First-principles data

r²SCAN+rVV10 gives C6H4HgN4S2 [C2/c] a maximum phonon frequency of 3181 cm⁻¹, a first moment of the normalized phonon density of states of 854 cm⁻¹, an equivalent Debye temperature for the first phonon frequency moment of 1638 K, a largest phonon DOS gap of 1017 cm⁻¹, a zero-point vibrational energy of 158.8 meV atom⁻¹ and a gravimetric heat capacity at constant volume (298 K) of 0.553 J/(g K).
r²SCAN+U gives MgCoF4 [I41md] a maximum phonon frequency of 572 cm⁻¹, a highest longitudinal-optic mode frequency at the Brillouin zone centre of 572 cm⁻¹, a first moment of the normalized phonon density of states of 297 cm⁻¹, an equivalent Debye temperature for the first phonon frequency moment of 571 K, a largest phonon DOS gap of 0 cm⁻¹ and a zero-point vibrational energy of 55.3 meV atom⁻¹.
r2SCAN meta-GGA gives Mn3Pd5 [Cmmm] a maximum phonon frequency of 234 cm⁻¹, a first moment of the normalized phonon density of states of 151 cm⁻¹, an equivalent Debye temperature for the first phonon frequency moment of 290 K, a largest phonon DOS gap of 0 cm⁻¹, a zero-point vibrational energy of 28.1 meV atom⁻¹ and a gravimetric heat capacity at constant volume (298 K) of 0.273 J/(g K).
r²SCAN+U gives MnVF4 [P2_1/c] a maximum phonon frequency of 524 cm⁻¹, a highest longitudinal-optic mode frequency at the Brillouin zone centre of 524 cm⁻¹, a first moment of the normalized phonon density of states of 264 cm⁻¹, an equivalent Debye temperature for the first phonon frequency moment of 507 K, a largest phonon DOS gap of 0 cm⁻¹ and a zero-point vibrational energy of 49.1 meV atom⁻¹.
r²SCAN+U gives CuCoGaF6 [P-31c] (remark: may be too low, without LO-TO splitting) a maximum phonon frequency of 508 cm⁻¹.
r²SCAN+U predicts that mullite-type YMn2O5 has a maximum phonon frequency of 724 cm⁻¹, a highest longitudinal-optic mode frequency at the Brillouin zone centre of 722 cm⁻¹, a first moment of the normalized phonon density of states of 392 cm⁻¹, an equivalent Debye temperature for the first phonon frequency moment of 753 K, a largest phonon DOS gap of 0 cm⁻¹ and a zero-point vibrational energy of 73.0 meV atom⁻¹.
r²SCAN+rVV10 gives MgZrSe3 [P2_1/m] a maximum phonon frequency of 324 cm⁻¹, a highest longitudinal-optic mode frequency at the Brillouin zone centre of 324 cm⁻¹, a first moment of the normalized phonon density of states of 158 cm⁻¹, an equivalent Debye temperature for the first phonon frequency moment of 304 K, a largest phonon DOS gap of 0 cm⁻¹ and a zero-point vibrational energy of 29.4 meV atom⁻¹.
r2SCAN meta-GGA predicts that Ba5V3O12Cl [P63/m] has a maximum phonon frequency of 893 cm⁻¹, a highest longitudinal-optic mode frequency at the Brillouin zone centre of 893 cm⁻¹, a first moment of the normalized phonon density of states of 319 cm⁻¹, an equivalent Debye temperature for the first phonon frequency moment of 612 K, a largest phonon DOS gap of 363 cm⁻¹ and a zero-point vibrational energy of 59.4 meV atom⁻¹.